Computed values

Si_db + O (site back-bonded to three Si) near the interface of a HfSiO$_{4}$ film on a Si(001) substrate, 0.6 Å from the bottom HfSiO$_{4}$/Si(001) interface (interface 2), on the Si side
functional: HISS
remark: one site in one model; shallow levels aren't counted; a lower structure may be missing; the passivant also bonds to other atoms; the defect moves or rebonds away from this site; includes a wider rearrangement of the stack; its rebonding leaves an atom further out short of a bond
q(E$_{F}$ = E$_{VBM}$), Si: 1 e
defect charge state with the Fermi level at the Si conduction band edge: -1 e

gallium dangling bond back-bonded to three nitrogen atoms near the interface of SiO$_{2}$ on polar Al$_{0.25}$Ga$_{0.75}$N faces, 0.6 Å into the Al0.25Ga0.75N from interface 1, the metal face, (0001), of Al0.25Ga0.75N against SiO2, total charge 0, reaction: among the atoms of Ga-H + H2O, a step that breaks Ga-H, Ga-O and O-H and forms Al-O, Ga-O and H-H
functional: r²SCAN + harmonic transition-state theory
remark: one path at one site in one model; a more direct path may be much lower; may include a change elsewhere in the stack; only H's modes are counted; no tunnelling; not checked against measurements
deuterium kinetic isotope effect (k$_{H}$/k$_{D}$) on the forward rate constant at 125 °C: 3.0
deuterium kinetic isotope effect (k$_{H}$/k$_{D}$) on the forward rate constant at 400 °C: 2.1
kinetic isotope effect on the reverse rate constant, k$_{H}$/k$_{D}$, at 125 °C: 1.8
kinetic isotope effect on the reverse rate constant, k$_{H}$/k$_{D}$, at 400 °C: 1.8

Ge vacancy defect near the (001) Ge/HfO$_{2}$ interface, 1.8 Å into the germanium beneath its HfO$_{2}$-covered top (001) surface (interface 1), position bonded to 4 Ge
functional: DFT-HSE06
remark: one site in one model; the defect moves or rebonds away from this site; includes a wider rearrangement of the stack; not converged with the cell's size; this method missed its lab check
disproportionation energy U_eff for 2 D^q → D^(q+1) + D^(q−1), q = +2: 1.06 eV
disproportionation energy U_eff for 2 D^q → D^(q+1) + D^(q−1), q = +1: 0.93 eV

gas-phase reaction Rh(C$_{2}$H$_{4}$)$_{2}$(acac) + HBr → RhH(C$_{2}$H$_{4}$)$_{2}$(acac)Br, acac: acetylacetonate
functional: PW6B95-D3(BJ)//ωB97X-D3(BJ)
remark: the same calculation in ωB97M-V missed its lab check on transition metals' reaction enthalpies
heat of reaction ΔH at 298 K: -10.7 kJ mol⁻¹

a shorted capacitor of polar (Pca21) Hf0.5Zr0.5O2 (001) between Si-ended CoSi2(001) electrodes, 8 cation planes thick, ordered alloy, fluorite-type CoSi2 strained to fit the film, abrupt single-domain model, polarization counted from cubic fluorite, with 1/2 H added for each outermost cation at its top interface, at the top electrode
functional: RPBE on r²SCAN+rVV10 geometries
remark: the same calculation in r2SCAN+rVV10 missed its lab check; the electrode is strained by up to 5.1%; includes any change in the interface's bonding
Δφ$_{Bn}$ on switching P from pointing toward the electrode to pointing away from it: 0.34 eV

substrate-free ZrO$_{2}$ film 8 cation layers thick, cut parallel to the (101) plane of the monoclinic P21/c crystal, H$_{2}$O coverage of 2 per 42 Å² on each side
functional: r²SCAN+rVV10
remark: not checked against measurements
E − E$_{ref}$ (ref.: bulk monoclinic P21/c with isolated H$_{2}$O at 0 K): 139.2 meV per cation

amorphous ternary oxide containing gallium and zinc in a mole ratio of 1 to 1, Zn atom (neighbours O at 1.93, 1.99, 2.01 and 2.05 Å; nearest metal Zn at 3.16 Å; 2.34 Å from the defect) at interstitial H (charge +1; as a hydroxyl; nearest metals Zn at 2.3 Å, Ga at 2.6 Å, Ga at 2.6 Å, Zn at 2.6 Å and Zn at 2.7 Å)
functional: HSE06 on r²SCAN geometries
remark: such values missed their lab check; a learned potential made the glass; the sign means little, as η is near 1
⁶⁷Zn quadrupole coupling constant (C_Q): 12.2 MHz
η$_{Q}$: 0.90

unfunctionalized (10$\bar{1}$0) face of ZnO in the wurtzite structure, C atom (in C2H5S; bonded to 3 H and C) of reacted EtSH (split into C2H5S (on Zn) and H (on O)), adsorbate coverage of 0.75 per nm²
functional: PBEsol ΔSCF on r²SCAN+rVV10 geometries
remark: not checked against measurements; other products may be lower
C 1s BE shift referenced to C with 3 H and one C as bonded neighbours in ethanethiol vapour: -1.10 eV

gaseous Mo(NtBu)Br2, name: dibromo(tert-butylimido)molybdenum
functional: binary-encounter-Bethe (BEB) theory on G0W0 levels//ωB97X-D3(BJ)
remark: not checked against measurements
ionization rate constant K$_{iz}$ for Maxwellian electrons at T$_{e}$ = 2 eV: 9.2e-16 m³/s
ionization rate constant K$_{iz}$ for Maxwellian electrons at T$_{e}$ = 3 eV: 7e-15 m³/s
ionization rate constant K$_{iz}$ for Maxwellian electrons at T$_{e}$ = 5 eV: 4.3e-14 m³/s
ionization rate constant K$_{iz}$ for Maxwellian electrons at T$_{e}$ = 10 eV: 2.1e-13 m³/s

pristine (10$\bar{1}$0) facet of β-phase Si$_{3}$N$_{4}$, S atom (bonded to 2 H, and to Si of the surface) of intact adsorbed H2S, adsorbate coverage of 0.76 per nm²
functional: r²SCAN ΔSCF on r²SCAN+rVV10 geometries
remark: not checked against measurements
initial-state term of ΔE$_{B}$(S 2p3/2) relative to S attached to 2 H in H$_{2}$S gas: 3.66 eV

AlOs (Pm$\bar{3}$m), vacancy-mediated migration of molybdenum, on the Al sublattice, in a pair with one Al vacancy
functional: PBEsol on r²SCAN geometries
remark: not checked against measurements; activation energies built on it missed their lab check
migration energy for three-dimensional diffusion: 5.01 eV
peak energy of the highest impurity–vacancy exchange step, measured from the most strongly bound impurity–vacancy pair: 5.01 eV

clean (100) facet of TiN, ordered monolayer of the carboxylic acid C12H22O2 (R-COOH → RCOO* + ½ H2, R = undec-10-enyl), coverage 3.2 molecules nm⁻², 2 per surface cell
functional: rev-vdW-DF2
remark: this kind of calculation missed its lab check; such changes were mostly too negative
work function difference (coated minus uncoated): 0.29 eV

gas-phase dissociative ionization e⁻ + TaCl2(NMe2) → TaCl2 + NMe2⁺ (rearranged) + 2 e⁻
functional: r²SCAN-D4//ωB97X-D3(BJ)
remark: not checked against measurements; a ground state's spin is unsure
thermodynamic energy threshold E$_{thr}$ at 0 K: 9.90 eV

Zn on Ni's site in amorphous Ni50Zr50, mean over sites
functional: RPBE on r²SCAN geometries
remark: the same calculation in r2SCAN missed its lab check; a learned potential made the glass; only 1 site gave a value; sites were chosen for an easy hop of the host's atom
difference in vacancy-mediated diffusion activation energy from Ni self-diffusion, taken as barrier difference less vacancy binding energy: -0.05 eV

H$_{2}$(ads) → 2 H(ads) on Al/Ni-terminated NiAl(110), N(CH$_{3}$)$_{2}$ precoverage 4.3 nm⁻², periodic surface cell of 0.94 square nanometres
functional: optB88-vdW//rev-vdW-DF2
remark: not checked against measurements
reaction energy with each species adsorbed separately: -0.64 eV

N on Si's site near the interface of SiO2 on Si(001), 2.9 Å into the Si from interface 2, at a site bonded to 4 Si
functional: DFT-r2SCAN
remark: one site in one model; the same calculation in HSE06 missed its lab check
defect level (0/-1) above E$_{V}$ of silicon: 0.66 eV

amorphous In-Ga oxide (In:Ga = 1:1), O atom (bonded to 3 Ga; 2.43 Å from the defect) at interstitial H (charge +1; as a hydroxyl; nearest metals Ga at 2.5 Å, In at 2.6 Å, Ga at 2.6 Å, Ga at 2.7 Å and In at 2.8 Å)
functional: DFT-r2SCAN
remark: not checked against measurements; a learned potential made the glass; includes a lasting rearrangement of the glass; without the cell's charged background, about 0.2 eV higher per unit of positive charge; with the core hole its sign may differ
initial-state ΔBE(O 1s) vs. the O mean in the defect-free film: 0.58 eV
change in the atom's initial-state O 1s binding energy on introducing the defect: -0.10 eV

cubic GaAs, gallium antisite on the arsenic site, total magnetic moment 1 μB for q = -1 and 0 μB for q = -2
functional: DD-r²SCAN + one-dimensional multiphonon theory with HSE06 coupling
remark: such values missed their lab check badly, and real capture can be far faster
electron trapping cross-section at 300 K, direct multiphonon mechanism, trap charge -1 before capture: 3e-19 cm²

galena (PbS) (Fm$\bar{3}$m), iridium substituting for lead
functional: r²SCAN+rVV10
closest iridium–sulfur distance, charge state +1: 2.45 Å
off-centre displacement of the Ir atom at charge +1: 0.01 Å
closest iridium–sulfur distance, charge state -3: 2.31 Å
off-centre displacement of the Ir atom at charge -3: 1.96 Å

Si–O scission by 2 HF(aq) in the Si(OSiH$_{3}$)(OH)$_{2}$-OH cluster representing SiO$_{2}$, 1 M pre-complexed etchant, +3 explicit H2O, associative route
functional: ωB97M-V/SMD//B3LYP-D4
remark: this method missed its lab check
relative electronic energy of the pre-reactive complex (separated reactants set to zero): -41.1 kJ mol⁻¹
electronic energy of the first transition structure (Si–F formation accompanied by H transfer) measured from the reactants at infinite separation: -17.3 kJ mol⁻¹
electronic energy of the first intermediate (adduct) relative to the separated reactants: -35.0 kJ mol⁻¹
electronic energy of the second transition state (3 hydrogen transfers) with respect to the isolated reactants: -25.4 kJ mol⁻¹
E$_{el}$(INT2, adduct) − E$_{el}$(separated reactants): -55.5 kJ mol⁻¹
electronic energy of the third intermediate (an adduct) with respect to the isolated reactants: -54.0 kJ mol⁻¹

Ru(0001) with 1 ML of H in fcc sites, N atom (in C10H31N5Ta, which has no bond to the surface; bonded to 2 C and Ta; N-C 1.44 to 1.45 Å, N-Ta 2.02 Å) of reacted Ta(NMe2)5 (turned into C10H31N5Ta (with H from the slab, with no bond to the surface)), adsorbate coverage of 0.99 per nm²
functional: PBEsol ΔSCF on r²SCAN+rVV10 geometries
remark: not checked against measurements; other products may be lower; the hole is probably overscreened in this small cell; a charge-transfer final state, so the main line may lie higher
core-level N 1s binding-energy shift (relative to N bonded to 2 C and Ta in gaseous Ta(NMe2)5, a mean over 5 such atoms, after adding the adsorbate-free surface's work function): 1.50 eV

the reaction Ru(dmbd)(CO)* → Ru(CO)* + dmbd* on Al/Ru-terminated RuAl(110), dmbd: 2,3-dimethylbutadiene
functional: rev-vdW-DF2
remark: this method puts whole depositions too far uphill
reaction energy with each species adsorbed separately: 0.53 eV

α-cristobalite SiO$_{2}$(101) with a single-silanol density of 4.9 nm⁻², reaction O-H* + AlBr3 → O-AlBr2* + HBr (first ligand exchange), computational cell spanning 1.63 nm^2
functional: HSE06-D3(BJ)//r²SCAN+rVV10
remark: not checked against measurements
E(pre-reaction complex) − E(surface) − E(gas-phase reactant): -1.79 eV
ΔE$_{rxn}$ (separated reactants → separated products): -1.29 eV
E(adsorbed products before desorption) − E(separated reactants): -1.67 eV
volatile by-product desorption energy: 0.38 eV

SiH$_{3}$N(CH$_{3}$)$_{2}$/Si-terminated Mo$_{3}$Si(110) with an F precoverage of 14.8 nm⁻², periodic surface cell of 1.35 square nanometres
functional: rev-vdW-DF2
remark: this method missed its lab check on clean surfaces; the surface itself rearranges; the layer rearranges into a lower form than its reference; an adsorbed state may be short-lived; it may split as it lands; may include a further rebuilding of the surface; it binds differently on the clean surface
coverage-induced change in adsorption energy from the clean surface (positive if weaker): 1.65 eV